Calculated properties

| Crystal | Symmetry | Functional | Shear modulus (VRH average) [GPa] | Young's modulus (Voigt–Reuss–Hill average) [GPa] | C11 [GPa] | C12 [GPa] | C13 [GPa] |
|---|---|---|---|---|---|---|---|
| tetragonal BaCaSn2O6 (barium calcium tin oxide) | P4/mmm | GGA-PBE | 80.82 | 203.3 | 262.1 | 84.02 | 75.12 |